Formula & Space group & Method & Mass density [g cm⁻³] & Average nearest-neighbor distance ⟨d$_{NN}$⟩ [Å] & Lattice parameter a [Å] & Lattice parameter c [Å] & Mean bond length between the Ru site and its 12 nearest neighbours [Å] \\
\hline
RuCu & P-6m2 & DFT (PBEsol) & 10.80 & 2.606 & 2.606 & 4.302 & 2.616 \\